Calculated properties

We ran harmonic transition-state theory on optB88-vdW//rev-vdW-DF2 on the surface step MoCl4* + H* → MoCl3* + HCl* on an Mo(110) slab carrying 5.3 preadsorbed H atoms per nm² (simulation cell of 1.12 nm² in the surface plane) (remark: the same calculation in rev-vdW-DF2 missed its lab check on clean surfaces' barriers; it may split as it lands; no saddle, and the path may rise further; may be too fast, as any rise to the separated fragments isn't counted) and found that its log10 of the forward rate constant in s⁻¹ (200 °C, per site at unit coverages) is -12.6, its log10 of the forward rate constant in s⁻¹ (300 °C, per site at unit coverages) is -7.7 and its log10 of the forward rate constant in s⁻¹ (400 °C, per site at unit coverages) is -4.4. We ran harmonic transition-state theory on rev-vdW-DF2 on the reaction Nb(CH3)3Cl2* + H* → Nb(CH3)3Cl* + HCl* on Si-terminated NbSi2(10-12) (remark: this method missed its lab check on barriers; a lower path, on which other bonds change too, may exist) and found that its log10 of the forward rate constant in s⁻¹ (200 °C, per site at unit coverages) is -5.3, its log10 of the forward rate constant in s⁻¹ (300 °C, per site at unit coverages) is -1.9, its log10 of the forward rate constant in s⁻¹ (400 °C, per site at unit coverages) is 0.5 and its log10 of the backward rate constant in s⁻¹ (300 °C, per site at unit coverages) is 4.2. When cyclo[C(CH3)(SiH)CHCHCHCH]* → MeCp* + SiH* on Si-terminated PtSi(011) (b < a < c) is calculated with harmonic transition-state theory on r2SCAN+rVV10//rev-vdW-DF2 (remark: the same calculation in rev-vdW-DF2 missed its lab check on barriers), the log10 of the forward rate constant in s⁻¹ (200 °C) is 6.7, the log10 of the forward rate constant in s⁻¹ (300 °C) is 7.9, the log10 of the forward rate constant in s⁻¹ (400 °C) is 8.8 and the log10 of the backward rate constant in s⁻¹ (300 °C, per site at unit coverages) is 7.7. We ran harmonic transition-state theory on optB88-vdW//rev-vdW-DF2 on the reaction SiI2* → SiI* + I* on Si-terminated TaSi2(10-12) (remark: the same calculation in rev-vdW-DF2 missed its lab check on barriers) and found that its log10 of the forward rate constant in s⁻¹ (200 °C) is 12.4, its log10 of the forward rate constant in s⁻¹ (300 °C) is 12.5, its log10 of the forward rate constant in s⁻¹ (400 °C) is 12.5 and its log10 of the reaction probability per collision from the gas (300 °C) is 0.0. When the decomposition of surface-bound SiHF3 to surface-bound SiHF2 and fluorine adatom on Ir(111) is calculated with harmonic transition-state theory on RPBE//rev-vdW-DF2 (remark: it probably has a faster way to split; the reactant is unbound in this method, so this means little), the log10 of the forward rate constant in s⁻¹ (200 °C) is -2.7, the log10 of the forward rate constant in s⁻¹ (300 °C) is -0.2 and the log10 of the forward rate constant in s⁻¹ (400 °C) is 1.6. We ran harmonic transition-state theory on r2SCAN+rVV10//rev-vdW-DF2 on the surface step NH3* + O* → NH2* + OH* on the (0001) face of ruthenium (remark: the same calculation in rev-vdW-DF2 missed its lab check on barriers) and found that its log10 of the forward rate constant in s⁻¹ (200 °C, per site at unit coverages) is 0.3, its log10 of the forward rate constant in s⁻¹ (300 °C, per site at unit coverages) is 2.4, its log10 of the forward rate constant in s⁻¹ (400 °C, per site at unit coverages) is 3.9 and its log10 of the backward rate constant in s⁻¹ (300 °C, per site at unit coverages) is 7.6. When the reaction WOCl4* → WOCl3* + Cl* on Si-terminated tetragonal WSi2(112) is calculated with harmonic transition-state theory on RPBE//rev-vdW-DF2 (remark: the barrier may be too low, as DFT didn't follow the whole path; the saddle is mainly another motion than the bond's breaking), the log10 of the forward rate constant in s⁻¹ (200 °C) is 8.7, the log10 of the forward rate constant in s⁻¹ (300 °C) is 9.3, the log10 of the forward rate constant in s⁻¹ (400 °C) is 9.8 and the log10 of the reaction probability per collision from the gas (300 °C) is -1.5. We ran harmonic transition-state theory on RPBE//rev-vdW-DF2 on the surface step CH3C(O)CHC(CH2)O* + O* → CH2C(O)CHC(CH2)O* + OH* on the (211) face of rhodium (remark: the barrier may be too low, as DFT didn't follow the whole path) and found that its log10 of the forward rate constant in s⁻¹ (200 °C, per site at unit coverages) is 2.4, its log10 of the forward rate constant in s⁻¹ (300 °C, per site at unit coverages) is 4.1, its log10 of the forward rate constant in s⁻¹ (400 °C, per site at unit coverages) is 5.4 and its log10 of the backward rate constant in s⁻¹ (300 °C, per site at unit coverages) is 4.9. We ran harmonic transition-state theory on RPBE//rev-vdW-DF2 on the reaction Al(iPr-amd)* → Al* + iPr-amd* on Al/Ni-terminated NiAl(110) (iPr-amd: N,N'-diisopropylacetamidinate) and found that its log10 of the forward rate constant in s⁻¹ (200 °C) is -20.2, its log10 of the forward rate constant in s⁻¹ (300 °C) is -14.7, its log10 of the forward rate constant in s⁻¹ (400 °C) is -10.8 and its log10 of the backward rate constant in s⁻¹ (300 °C, per site at unit coverages) is 4.3. We ran harmonic transition-state theory on r2SCAN+rVV10//rev-vdW-DF2 on the reaction Mo((CH3)3CN)2* → Mo(CH3C(CH2)(CH3)N)((CH3)3CN)* + H* on Si-terminated hexagonal MoSi2(10-11) (remark: the same calculation in rev-vdW-DF2 missed its lab check on barriers) and found that its log10 of the forward rate constant in s⁻¹ (200 °C) is -0.3, its log10 of the forward rate constant in s⁻¹ (300 °C) is 2.0, its log10 of the forward rate constant in s⁻¹ (400 °C) is 3.7 and its log10 of the backward rate constant in s⁻¹ (300 °C, per site at unit coverages) is -0.1. When loss of one H atom from adsorbed CH3CHC to the surface, forming CH2CHC* and H*, on Si-terminated NiSi2(111) is calculated with harmonic transition-state theory on rev-vdW-DF2 (remark: this method missed its lab check on barriers), the log10 of the forward rate constant in s⁻¹ (200 °C) is 3.1, the log10 of the forward rate constant in s⁻¹ (300 °C) is 4.8, the log10 of the forward rate constant in s⁻¹ (400 °C) is 6.1 and the log10 of the backward rate constant in s⁻¹ (300 °C, per site at unit coverages) is 4.6. We ran harmonic transition-state theory on optB88-vdW//rev-vdW-DF2 on the reaction AlCpI2* → AlI2* + (Cp)* on Al-terminated γ-TiAl(110) (remark: the same calculation in rev-vdW-DF2 missed its lab check on barriers; no saddle was found on the path) and found that its log10 of the forward rate constant in s⁻¹ (200 °C) is 7.0, its log10 of the forward rate constant in s⁻¹ (300 °C) is 8.3, its log10 of the forward rate constant in s⁻¹ (400 °C) is 9.2, its log10 of the backward rate constant in s⁻¹ (300 °C, per site at unit coverages) is 5.8 and its log10 of the reaction probability per collision from the gas (300 °C) is 0.0. We ran harmonic transition-state theory on rev-vdW-DF2 on the elementary step MoO2Cl2* → MoO2Cl* + Cl* on β-Mo2N(001) (Mo/N termination) (remark: this method missed its lab check on barriers; it probably has a faster way to split) and found that its log10 of the forward rate constant in s⁻¹ (200 °C) is 9.1, its log10 of the forward rate constant in s⁻¹ (300 °C) is 9.8, its log10 of the forward rate constant in s⁻¹ (400 °C) is 10.3, its log10 of the backward rate constant in s⁻¹ (300 °C, per site at unit coverages) is 11.9 and its log10 of the reaction probability per collision from the gas (300 °C) is 0.0.